Calculated properties

HSE06 predicts that V2YLaO8 (I-4m2, tetragonal) (remark: doubtful: it includes the strain energy of another functional's geometry) has an energy of mixing from LaVO4 and YVO4 in the I41/amd structure of 17.79 meV/atom.